Simulation summary

| Formula | Symmetry | Theory | Result | measured |
|---|---|---|---|---|
| Ne | Im-3m | SCAN | electron effective mass 0.76 m₀ | Ne (solid, Fm-3m): electron mass = 0.5 m_e (from Wannier series of Xe impurity, impurity exciton spectra) |
| ordered Ta0.1Nb0.9 | P4/mmm | MACE-MPA-0 (machine-learned potential) | V/N 18 Å^3/atom | - |